According to HSE12s, Sn4Ge4Se7S5 (P1) (remark: doubtful: it includes the strain energy of another functional's geometry) has a mixing energy relative to SnGeSe3 and SnGeS3 in the P21/c structure of 6.755 meV/atom. According to HSE06, SnGeSe2S (P21) (remark: doubtful: it includes the strain energy of another functional's geometry) has a mixing energy relative to SnGeSe3 and SnGeS3 in the P21/c structure of 3.070 meV/atom. At the HSE06 level, Sn2Ge2SeS5 (P21) (remark: doubtful: it includes the strain energy of another functional's geometry) shows a mixing energy relative to SnGeSe3 and SnGeS3 in the P21/c structure of 1.427 meV/atom.